First-principles data

- (V_O + H) near the interface of amorphous SiO₂ with overlying monoclinic HfO₂(001), distance to interface 1 = 5.9 Å, in m-HfO₂: DFT (r2SCAN) (remark: one site in one model; includes a wider rearrangement of the stack; its depth differs with its charge; not checked against measurements) binding energy (positive if bound) relative to a free H atom (charge -1 before and after) 2.98 eV, binding energy (positive if bound) relative to a free H atom (Fermi level at the CBM of monoclinic HfO2) 2.98 eV
- C on Si's site with added H near the interface of nitrided SiO2 on 4H-SiC(11-20), 2.3 Å into the 4H-SiC from interface 1: DFT (r2SCAN) (remark: one site in one model; not checked against measurements) binding energy (positive if bound) relative to a free H atom (charge -1 before and after) 3.26 eV, binding energy (positive if bound) relative to a free H atom (Fermi level at the CBM of 4H-SiC) 3.06 eV